DFT results

| formula | space group | system | functional | remark | result |
|---|---|---|---|---|---|
| a-InGaZnO4 (cooling rate 270 K/ps) | - | O atom (bonded to 1 In and 2 Ga; to 1 In and 3 Ga without the defect; 2.96 Å from the defect) at interstitial H (charge +1; as a hydroxyl; nearest metals Ga at 2.5 Å, Ga at 2.6 Å, Ga at 2.7 Å, In at 2.8 Å and Zn at 2.8 Å) | HSE06 on r²SCAN geometries | such values missed their lab check; a learned potential made the glass | nuclear quadrupole coupling constant C_Q of ¹⁷O 4.05 MHz |
| HCHO adsorbed on the Mo (110) facet | - | - | optB88-vdW//rev-vdW-DF2 | the same calculation in rev-vdW-DF2 missed its lab check | ΔE_ads (negative for stable adsorption) -2.33 eV; formation energy (gas-phase references: CH4, H2O, H2) -0.07 eV |
| Cu3Au-type Mg3In | - | structure optimized with r2SCAN | LAK + Boltzmann transport with a constant relaxation time | the same calculation in r2SCAN missed its lab check on Hall coefficients for a constant mean free path; the mean Hall coefficient's sign depends on the scattering that is assumed | low-field Hall coefficient R_0 at T = 295 K 0.437 ×10⁻¹⁰ m³/C |
| amorphous SiO2 with 4.1 OH/nm² | - | MoOCl4 adsorbed, surface cell area 1.45 nm² | r²SCAN+rVV10 | one patch of a glass that a learned potential made; the slab has a lower form | shortest distance from the molecule's Mo to the surface's O 2.42 Å; shortest distance from the molecule's Cl to the surface's H 2.36 Å; Δd_max(Mo–Cl)/d_0 upon adsorption 4 %; total Bader charge of the adsorbed molecule -0.02 e |
| clean TiN(100) surface | - | reaction [C4H11O3Si]* + Ru(tmm)(CO)3 → [C4H11O3Si]Ru(tmm)(CO)2* + CO (Ru(tmm)(CO)3 = tricarbonyl(trimethylenemethane)ruthenium) at a full inhibitor layer of butyltrihydroxysilane (bound by Si(nBu)(OH)3 → SiC4H11O3* + ½ H2; 5.6 per nm²), surface cell area 1.78 nm², p = 10 Pa | transition-state theory on optB88-vdW//r²SCAN+rVV10 | not checked against measurements; from a constrained structure, not a true saddle; its electronic state is in doubt; the final products' energy is unknown; with estimated vibrations | log10 of the net rate per site in s⁻¹ at 150 °C, ignoring competing reactions -95.4; log10 of the net rate per site in s⁻¹ at 250 °C, ignoring competing reactions -77.6; log10 of the net rate per site in s⁻¹ at 350 °C, ignoring competing reactions -65.5 |
| the reaction SiCl2F* → SiClF* + Cl* on Ni/Si-terminated NiSi(010) (axes b < a < c) | - | - | RPBE//rev-vdW-DF2 | - | intrinsic activation energy of the surface step, from the adsorbed reactant 0.28 eV |
| bare Co(0001) | - | reaction [C2H5O]* + HfCl4 → Cl* + [C2H5O]HfCl3 at a full inhibitor layer of ethanol (bound by EtOH → C2H5O* + ½ H2; 5.4 per nm²), 1.47 nm² cell, gas at 10 Pa | transition-state theory on optB88-vdW//r²SCAN+rVV10 | not checked against measurements; with estimated vibrations | log10 of the desorption rate constant of the gaseous product in s⁻¹ at 250 °C 12.1 |
| Si-I | - | divacancy (V2) (VSi–VSi), charge +1, spin 1/2, about C2h symmetry, nucleus: Si with 4 Si at 2.35 to 2.38 Å, 3.81 Å from the atom with the most spin, mean of 4 alike | DD-PBE0 on HSE06 geometries | the ground state is unsure; not the lowest state that a search found | spin-up minus spin-down electron count in the atom's Voronoi cell 0.015 electrons |
| a polycrystalline hcp Ru interconnect line with a 2 nm nonconducting liner | - | trench twice as deep as wide, 295 K, diffuse walls, grains as long as the conductor is wide | r²SCAN + a Boltzmann-Landauer line model | not checked against measurements; some of the line model's inputs missed their lab checks; the functionals differ widely on the bulk resistivity; the grain boundaries' resistance may not be converged | line resistance per unit length at 10 nm trench width 2210 Ω/μm; line resistance per unit length at 15 nm trench width 520 Ω/μm; line resistance per unit length at 20 nm trench width 215 Ω/μm; line resistance per unit length at 50 nm trench width 19.4 Ω/μm |
| amorphous indium gallium zinc oxide with an atomic ratio of In:Ga:Zn = 2:1:1 | - | In atom (bonded to 6 O; 2.92 Å from the defect) at interstitial H (charge -1; as a hydroxyl; nearest metals In at 2.5 Å, In at 2.7 Å, Zn at 2.8 Å, Zn at 2.8 Å and In at 2.9 Å) | r²SCAN | not checked against measurements; a learned potential made the glass; the structure isn't a minimum in HSE06; metals trap two of the electrons, and in HSE06 such forms are almost never as stable as charge +1; includes a lasting rearrangement of the glass; without the cell's charged background, about 0.2 eV higher per unit of positive charge; with the core hole its sign may differ | initial-state In 1s core-level shift (CLS) from the mean In binding energy in the defect-free film 0.12 eV; initial-state In 1s core-level binding energy shift relative to the same atom in the defect-free structure 0.30 eV |
| atomic Sc adsorbed on Sc/Si-terminated ScSi(010) (axes c < a < b) | - | - | rev-vdW-DF2 | the program warned about an electronic state | nearest surface Si distance from adsorbate Sc 2.57 Å; shortest Sc-Sc bond length at the adsorbate/surface interface 3.31 Å |
| MgCp2 adsorbed on bare NiAl(110) | - | intact molecule, surface coverage 1.08 nm^-2 | r²SCAN+rVV10 | this method missed its lab check; partly dissociated, with a bond stretched by over 18% | binding energy to the surface (negative if bound) -0.93 eV |
| Ni3Te2 | No. 11 | relaxed using the r2SCAN functional, b the shortest axis and c the longest | r²SCAN + Boltzmann transport with a constant mean free path | not checked against measurements | orbital MR (B ⊥ I, Bλ = 100 T nm, three-axis average) 2.4 %; orbital MR (B ⊥ I, Bλ = 1000 T nm, three-axis average) 55 %; orbital contribution to the longitudinal magnetoresistance at Bλ = 100 T nm, averaged over x, y and z 1.3 %; orbital contribution to the longitudinal magnetoresistance at Bλ = 1000 T nm, averaged over x, y and z 27 % |
| β-Si3N4 | - | O at an interstitial site (O(i)), q = -2 | PBEsol (partly with r²SCAN force constants) + T-matrix | not checked against measurements; the defect's scattering is probably a little low; a weak resonance can come from the cell's size; this method makes the pure crystal's conductivity far too high | frequency of resonant phonon scattering 5.1 THz |
| zinc blende Ge0.5Si0.5 | - | P-on-Si substitution (PSi), ordered structure, +1 charge state, defect concentration 1×10²⁰ cm⁻³, electron-phonon scattering neglected | PBEsol (partly with r²SCAN force constants) + T-matrix and Boltzmann transport | the same calculation in r2SCAN missed its lab check on dopants that give free carriers; the real, disordered material conducts heat much less well | LTC at 300 K with the defect modelled solely by its mass difference ΔM 108 W m⁻¹ K⁻¹; lattice thermal conductivity at 300 K with defect scattering from force-constant changes only 99.6 W m⁻¹ K⁻¹ |
| an extra K atom in amorphous ZrSiO4 | - | charge +1, mean over cells' lowest sites | r²SCAN | this method missed its lab check; a learned potential made the glass | d_min(K–X), X = any neighbouring atom 2.62 Å |
| adsorbate-free Ir(111) | - | C atom (in CH3; bonded to 3 H, and to Ir of the surface; one of 2 alike) of reacted GaMe3 (split into CH3Ga (on Ir) and 2 × CH3 (on Ir)), at a coverage of 0.98/nm² | r²SCAN ΔSCF on r²SCAN+rVV10 geometries | its lab check passed, but had no case like this; other products may be lower | C 1s XPS peak position on a Fermi-referenced binding-energy scale calibrated with one measured line 282.68 eV |
| polar orthorhombic (Pca21) ZrO2 with Co on 9.38% of the cation sites and compensating vacancies on 4.69% of the O sites | - | stress-free, one quasi-random Zr29Co3O61 cell, uniform polarization reversal through the tetragonal structure | HSE06 on r²SCAN+rVV10 geometries | not checked against measurements; the reversed state isn't stable | barrier to reach the tetragonal phase 36.8 meV per formula unit |
| reaction Al(CH3CH(CH2)CH3)3Cl* + Cu* → Al(CH3CH(CH2)CH3)2Cl* + Cu(CH3CH(CH2)CH3)* on Al-terminated θ-CuAl2(001) | - | - | harmonic transition-state theory on RPBE//rev-vdW-DF2 | the surface itself rearranges; the saddle is only one stage's, and another may be higher; DFT didn't follow the whole path; the saddle is mainly another motion than the bond's breaking | log10 k_fwd (s⁻¹ per site, unit coverages) at 200 °C 9.5; log10 k_fwd (s⁻¹ per site, unit coverages) at 300 °C 10.2; log10 k_fwd (s⁻¹ per site, unit coverages) at 400 °C 10.7 |
| Gd-doped wurtzite GaN with Gd on 16.7% of cation sites | - | (0001) film, ε_xx = ε_yy = 0%, single SQS cell (Ga40Gd8N48) | GGA-PBEsol | not checked against measurements | thickness coupling coefficient kt² 4.3 % |
| atomic H adsorbed on hydroxylated monoclinic HfO2(001), with 7.6 bridging OH per nm² | - | coverage 0.95 per nm² | rev-vdW-DF2//r²SCAN+rVV10 | not checked against measurements | binding energy to the surface (negative if bound) -0.66 eV; ΔE_ads relative to ½ H2(g) 1.77 eV |
| gaseous Zn(CF3)2⁺ | - | doublet, cation of: bis(trifluoromethyl)zinc | ωB97X-D3(BJ) | - | minimum Zn–C distance between central atom and ligand 2.171 Å; longest center-to-ligand Zn–C distance 2.181 Å; bond angle ∠(C–Zn–C) 179 ° |
| two-atom system of uncharged Nb and In in free space | - | lowest electronic state found, classical scattering, repulsive part of the potential, vs. center-of-mass energy | scalar-relativistic PBE0 | not checked against measurements | σ_MT(E = 100 eV) 5.24 Å²; σ_MT(E = 300 eV) 3.27 Å²; σ_MT(E = 1000 eV) 1.84 Å²; σ_MT(E = 3000 eV) 0.994 Å² |
| [WO(C6H6O7)(OH)2] (solvent: water) | - | distorted octahedral, singlet, ligand bound by 1 alcohol O and 2 carboxyl O, protonated at carboxyl O ×2; ligand, in any protonation state: citrate | B3LYP-D4/C-PCM with no outer waters | - | O–H distance for the bond involving the most positive hydrogen atom 0.979 Å; ZPVE 421.5 kJ mol⁻¹; CN of W 6 |
| an interstitial O2 molecule in amorphous In-Ga-Zn oxide (In:Ga:Zn = 1:2:1) | - | mean over sites beside voids, Fermi level at the conduction band minimum, against O2 gas | r²SCAN | a learned potential made the glass; not checked against measurements, and a related check on crystals missed; without dispersion | formation energy in charge state 0 0.50 eV; formation energy in charge state -1 -0.09 eV; formation energy in charge state -2 -0.42 eV |
| Nb(cyclo[CCHCHCHCH])Cp adsorbed on Si-terminated NbSi2(10-12) | - | - | rev-vdW-DF2 | - | q_Bader(ads) -0.23 e; ΔΦ_ads at an area of 2.05 nm² per adsorbate -1.02 eV; ω_max of the adsorbate (harmonic) 3155 cm-1 |
| gas-phase dissociative electron attachment e⁻ + PhNO2 → C6H4NO2 (SMILES O=[N+]([O-])c1[c]cccc1) + H⁻ | - | parent molecule: nitrobenzene | PBE0-D3(BJ)//ωB97X-D3(BJ) | not checked against measurements | 0 K thermochemical limit for the reaction 4.19 eV |
| bare C-type (bixbyite) In2O3(111) | - | etch step CH3F(g) → CH3 (on 1 O) + F (on 2 In) (CH3F breaking its C-F bond), cell area 1.78 nm² | RPBE//r²SCAN+rVV10 | not checked against measurements | E_ads of the reactant (negative if bound) -0.17 eV; E(product) − E(separated reactants) -1.34 eV |
| the gas-phase dissociation SiCl2(NMe3) → SiCl(NMe3) + Cl | - | - | r²SCAN-D4//ωB97X-D3(BJ) | not checked against measurements | 0 K bond dissociation energy 4.37 eV |
| bimolecular gas-phase abstraction step H + SiH3N(CH3)2 → SiH2N(CH3)2 + H2 | - | - | PW6B95-D3(BJ)//ωB97X-D3(BJ) | the same calculation in ωB97M-V missed its lab check on activation energies | activation enthalpy ΔH‡ at 298 K for the doublet pathway from isolated reactants -0.7 kJ mol⁻¹ |
| the reaction C2H2* → CHC* + H* on Si-terminated tetragonal MoSi2(112) | - | - | RPBE//rev-vdW-DF2 | - | intrinsic activation energy of the surface step, from the adsorbed reactant 0.98 eV; transition-state energy relative to the gas-phase reactant -0.66 eV |
| the reaction BO* → B* + O* on Co/Si-terminated CoSi(100) | - | - | r²SCAN+rVV10//rev-vdW-DF2 | the same calculation in rev-vdW-DF2 missed its lab check; the energy of spin polarization is rev-vdW-DF2's; the slab's lower magnetic state isn't used | intrinsic activation energy of the surface step, from the adsorbed reactant 1.67 eV |